Sn₂GeSiO₈ [Cmmm] by DFT (PBEsol) => mean electron mass 0.23 electron masses
SnGeSeS [Pm], superlattice period 2 + 2 by DFT-LDA (remark: doubtful) => mean electron mass 0.26 electron masses
MgZnCd₂Te₄ [Pmm2], superlattice period 2 + 2 by DFT (PBEsol) => mean electron mass 0.09 electron masses
LiBiTe₂ [I4₁/amd] by r2SCAN meta-GGA => mean electron mass 0.06 electron masses
SbAsSSeI2 [Pm], 1 + 1 superlattice by mBJ => mean electron mass 0.35 electron masses
AlGaPAs [P-4m2], superlattice period 4 + 4 by GLLB-SC => mean electron mass 0.34 electron masses
HfGeSi₄C₆ [P3m1], superlattice period 2 + 2 by DFT (PBE) => mean electron mass 0.93 electron masses
ZrSnSe4 [P3m1] by r2SCAN meta-GGA => mean electron mass 0.47 electron masses